We ran r²SCAN on a neutral S monovacancy in indium(I) sulfide [R-3m, No. 166] (24-atom cell, In-rich) (remark: doubtful: it includes the strain energy of another functional's geometry) and found that its formation energy is 0.58 eV. When a neutral Sn monovacancy (3-fold site) in Sn2Ge2STe3 [R3m, No. 160] (32-atom cell, from the pure elements) is calculated with r²SCAN (remark: doubtful), the formation energy is 0.36 eV.